Calculated properties

PBEsol gives InTe(101) surface [I4/mcm] (film thickness 8.1 Å) a surface energy of 0.43 J/m2. PBE predicts that Y₄O₄TeSe [Cmmm] has an avg. distance from Se to its 22 NNs of 3.647 Å. PBEsol gives C11b WSi₂(110) surface (film thickness 9.1 Å) a surface energy of 2.53 J/m2. PBEsol gives CsAg₃S₂(100) surface [C2/m] (film thickness 21.9 Å) a calculated E_gap of 0.40 eV. PBEsol predicts that CuPt-ordered InAlP₂(112̄0) surface [R3m] (film thickness 8.1 Å) has a conduction band minimum below the vacuum level of 4.11 eV. r²SCAN gives Pt₃Hg(111) surface [Pm3̄m] (film thickness 4.6 Å) a surface energy of 1.21 J/m2. r²SCAN predicts that neutral v(O) (site 1 of 3) in Sr₃Ir₂O₇ [Ccce] (48-atom simulation cell) (remark: doubtful) has a DOS near EF (about ±0.4 eV) of 0.510 states/eV per atom. LDA predicts that diamond cubic Si(111) surface [Fd3̄m] (d_slab = 12.6 Å, hydrogen termination) has an ionization potential (IP) of 4.69 eV. PBE+D3(BJ) predicts that a sheet of HfSSe [P-3m1] (4 layers) has a cleaving energy of 0.45 J/m2. PBEsol predicts that rock salt ZrN(001) surface (film thickness 6.8 Å) has a surface energy of 1.62 J/m2. PBE predicts that ZrNbN₂(112̄0) surface [P6̄m2] (film thickness 6.1 Å) has a surface energy of 2.26 J/m2. r²SCAN predicts that Se(As) (next to 2 Ga and 2 In) in In₃GaAs₃Bi [Amm2] (substitution level 1/12) has a unit cell dimension a of 4.385 Å, a b-axis lattice constant of 8.749 Å, a unit-cell edge length c of 12.43 Å, a ⟨d⟩ from the doped site to its 4 NNs of 2.781 Å and a ΔV/V (per-atom volumes) of 1.349 %.